Calculations on VAu4 (space group I4/mmm) (+3% biaxial strain in the (001) plane) with PBEsol yield a volume of 16.4 Å³ per atom.
With PBEsol, we obtain for Mg4RhNi (space group P4/mmm) a volume of 16.6 Å³ per atom.
Calculations on MgAgAl4 (space group C2/m) ((001) biaxial strain, ε = +2.4%) with HSE06 yield a volume of 17.9 Å³ per atom.
With OFR2, we obtain for PtIr2 (space group P-3m1) a volume of 14.5 Å³ per atom.
Calculations on In3TeSeS (space group P3m1) with PBEsol yield a volume of 25.1 Å³ per atom.
With AM05, we obtain for ordered In0.25Ga0.75P0.25Sb0.75 (space group Pmm2) a volume of 27.8 Å³ per atom.
With PBEsol, we obtain for La2Co5PtAl4 (space group Cmmm) a volume of 15.4 Å³ per atom.
Calculations on HfPdGa2 (space group P4/mmm) with PBEsol yield a volume of 16.1 Å³ per atom.
With r2SCAN, we obtain for RbMgP (space group P4/nmm) a volume of 26.7 Å³ per atom.
Calculations on Sc2PBi (space group P6_3/mmc) with r2SCAN+SOC yield a volume of 22.6 Å³ per atom.
With PBEsol+SOC, we obtain for AlB2-type NbB2 ((10-10) biaxial strain, ε = +1.6%) a volume of 9.3 Å³ per atom.
With PET-OMat-S (machine-learned potential), we obtain for In4Ga2As3Sb3 (space group P3m1) (-0.5% uniaxial strain along [1-100]) a volume of 31.1 Å³ per atom.
With r2SCAN+D3(BJ), we obtain for BaZrS3 (space group Cmmm) a volume of 25.1 Å³ per atom.
Calculations on TiGe3O8 (space group C222) with r2SCAN yield a volume of 10.7 Å³ per atom.
With HSE06, we obtain for ordered ScP0.25As0.75 (space group Cmmm) (+1.5% axial strain in the [010] direction) a volume of 20.2 Å³ per atom.
Calculations on CrB-type YCo with r2SCAN yield a volume of 20.1 Å³ per atom.